Simulation summary

atomic Cl adsorbed on Si0.5Ge0.5(100), with OH on each dimer's Si and H on its Ge, on alternate sides of the row, coverage 0.82 per nm² by rev-vdW-DF2//r2SCAN+rVV10 (remark: not checked against measurements; one random arrangement of the alloy; a bond of the surface opens) → E_slab+ads − E_slab − E_ads,free -2.28 eV, adsorption energy with respect to 1/2 Cl2(g) -0.87 eV
AlMe2Cl adsorbed on GaN(10-10), with one F on each top Ga and one H on each top N, coverage 1.01 per nm², intact by RPBE-D3//r2SCAN+rVV10 (remark: not checked against measurements; counts from the monomer, though the vapour can be largely dimers; at best metastable, as a reacted form is lower in r2SCAN+rVV10) → E_slab+ads − E_slab − E_ads,free -1.10 eV
HNMe2 adsorbed on hydroxylated α-Al2O3(0001), with 15.3 bridging OH per nm², coverage 0.73 per nm², intact by RPA@PBEsol//r2SCAN+rVV10 (remark: not checked against measurements) → E_slab+ads − E_slab − E_ads,free -0.46 eV
CH3Cl adsorbed on Si-terminated ZrSi2(021) (axes c < a < b) by rev-vdW-DF2 (remark: this method missed its lab check) → chemisorption or physisorption energy (negative if bound) -0.47 eV, formation energy taking CH4(g), HCl(g) and H2(g) as reference states 0.38 eV
SiH4 adsorbed on bare β-Mo2N(001), coverage 0.69 per nm², intact by rev-vdW-DF2 (remark: the same calculation in r2SCAN+rVV10 missed its lab check; the surface is metastable, as it has a lower form; at best metastable, as a reacted form is lower in r2SCAN+rVV10) → E_slab+ads − E_slab − E_ads,free -0.97 eV
adsorbed CO on clean InP(110), coverage 0.68 per nm², intact by HSE06-D3//r2SCAN+rVV10 (remark: the same calculation in r2SCAN+rVV10 missed its lab check) → E_slab+ads − E_slab − E_ads,free -0.39 eV
N adatom on a bare MgO(100) slab, coverage 0.71 per nm² by ωB97M-V//r2SCAN+rVV10 (remark: not checked against measurements) → E_slab+ads − E_slab − E_ads,free -0.82 eV, adsorption energy with respect to 1/2 N2(g) 4.19 eV
TiCl4 adsorbed on fluorinated rutile GeO2(110), with 5.6 terminal F and 5.6 bridging F per nm², coverage 0.93 per nm², intact by HSE06-D3//r2SCAN+rVV10 (remark: not checked against measurements; depends on the slab's thickness) → E_slab+ads − E_slab − E_ads,free -0.48 eV